Computed values

Task: estimate the rVV10 result for monoclinic PtS8Sn2Ti (space group P2/m, #10).
Answer: N(E) within ~0.4 eV of EF 0.231 states/eV per atom

Task: estimate the r²SCAN result for the neutral V_Ag defect in monoclinic AgInSr6 (space group C2/m, #12) (32 atoms per supercell).
Answer: N(E) within ~0.4 eV of EF 0.955 states/eV per atom

Task: estimate the r²SCAN result for the neutral Se_i defect in monoclinic MgSc5Se6 (space group C2/m, #12) (36 atoms per supercell).
Answer: N(E) within ~0.4 eV of EF 0.475 states/eV per atom

Task: estimate the r2SCAN+SOC result for the Ru_V defect in cubic Co3V (space group Pm-3m, #221) (substituted fraction x = 1/8).
Answer: N(E) within ~0.4 eV of EF 0.957 states/eV per atom

Q: What does r²SCAN give for Li substituting for Fe in MnFe2Si (space group Fm-3m) (1 in 16) (remark: doubtful: the cells may be in different spin or electronic states, so their differences needn't come from the stated change)?
A: The N(E) within ~0.4 eV of EF is 0.532 states/eV per atom, the spin polarisation of the electronic states near the Fermi level is 76.20 %, the total spin moment ms of the cell is 23 μ_B and the largest local spin magnetic moment μ_spin is 3.115 μ_B.

Task: estimate the rev-vdW-DF2 result for tetragonal CCoLa2Mg (space group P4/mmm, #123).
Answer: N(E) within ~0.4 eV of EF 0.708 states/eV per atom

Task: estimate the rVV10 result for rhombohedral GaO6Ti3 (space group R3, #146).
Answer: N(E) within ~0.4 eV of EF 0.545 states/eV per atom, spin polarisation of the electronic states near the Fermi level 32.98 % and largest local spin magnetic moment μ_spin 0.953 μ_B

Q: What does rVV10 give for the Te_Se defect (site 3 of 3) in hexagonal Mo3NbS2Se6 (space group P-6m2, #187) (substituted fraction x = 1/18)?
A: The N(E) within ~0.4 eV of EF is 0.217 states/eV per atom.

Task: estimate the r2SCAN+SOC result for the Cd_Sn defect (7-fold site) in orthorhombic Pt3Sn2 (space group Cmcm, #63) (substituted fraction x = 1/12).
Answer: N(E) within ~0.4 eV of EF 0.389 states/eV per atom

Q: What does PBEsol+U give for the neutral V_Cu defect in rhombohedral perovskite CuLaO3 (40 atoms per supercell)?
A: The N(E) within ~0.4 eV of EF is 0.268 states/eV per atom.

Task: estimate the r²SCAN result for orthorhombic AlCa2Cu4Ge3 (space group C222, #21).
Answer: N(E) within ~0.4 eV of EF 0.370 states/eV per atom

Task: estimate the HSE result for Si substituting for Al in Hf2Al (space group I4/mcm) (25% Si).
Answer: N(E) within ~0.4 eV of EF 0.656 states/eV per atom